First-principles data

LDA run on PtAgCu3 (space group R3m), on the lattice of NiAgCu3 finished: density of states within about 0.2 eV of the Fermi level = 0.307 states/eV per atom
LDA run on Ru3W5 (space group P4/mmm, tetragonal) finished: density of states within about 0.2 eV of the Fermi level = 1.344 states/eV per atom